| crystal | system | theory | remark | result |
|---|---|---|---|---|
| bare α-quartz SiO2(0001), closed by siloxane bridges | reaction SiMe3(NMe2) → SiMe3* + NMe2* (dissociative adsorption), 1.44 nm² cell | rev-vdW-DF2//r2SCAN+rVV10 | r2SCAN+rVV10 missed its lab check on barriers; may be largely strain | activation barrier (from the adsorbed state) 3.36 eV; transition-state energy (relative to the separated reactants) 2.91 eV; reverse barrier 0.06 eV; overall barrier (largest rise from any state to a later one) 3.36 eV |
| Si(100)(2×1)-F, one F atop each dimer atom | etch step (*Ge)(*Si)(*SiF)SiF → the surface without it + SiF2(g) (SiF2 leaving, with its neighbour's F; Ge in place of one of the site's Si neighbours), 1.18 nm² cell | HSE06-D3(BJ)//r2SCAN+rVV10 | r2SCAN+rVV10 missed its lab check on barriers; a spin crossing wasn't calculated; for the first to leave a perfect terrace; the products lie above the transition state; the saddle covers only part of the step | activation barrier 4.12 eV; overall barrier (largest rise from any state to a later one, desorption included) 4.77 eV |